Simulation summary

| Compound | Symmetry | Case | Functional | Remark | Defect formation energy [eV] |
|---|---|---|---|---|---|
| IrNi3Si2 | Pmc21 | neutral Si-site vacancy (next to 1 Ir and 8 Ni), relative to the pure elements, supercell of 24 atoms | r²SCAN+SOC | doubtful: it includes the strain energy of another functional's geometry | 3.26 |
| YIn2SnSe4 | P2/m | neutral antisite Sn on the In sublattice (site 1 of 2), relative to the pure elements, supercell of 32 atoms | optPBE-vdW | doubtful: it includes the strain energy of another functional's geometry | -0.15 |
| NaBaIrH6 | F-43m | neutral antisite Na on the Ir sublattice, relative to the pure elements, supercell of 72 atoms | r2SCAN | - | 8.31 |
| Ga2Al4As3Sb3 | Pm | neutral antisite Al on the As sublattice (site 1 of 3), relative to the pure elements, supercell of 24 atoms | r2SCAN | doubtful | 2.45 |
| Nb3Se5 | P1 | neutral Se vacancy (site 7 of 10), 48-atom cell, Nb-rich | r²SCAN+SOC | doubtful: it includes the strain energy of another functional's geometry | 1.56 |
| Ti4Rh5Cu | P4/mmm | neutral Cu-site vacancy, relative to the pure elements, supercell of 40 atoms | HSE06 | doubtful: it includes the strain energy of another functional's geometry | 1.15 |
| Sc4CoPd2Zn | R-3m | neutral Pd-site vacancy, relative to the pure elements, supercell of 32 atoms | HSE06 | doubtful: it includes the strain energy of another functional's geometry | 2.39 |
| Ba2Pt3Ga | Pmm2 | neutral Ba interstitial, 24-atom cell, from the pure elements | HSE06 | doubtful: it includes the strain energy of another functional's geometry | 1.81 |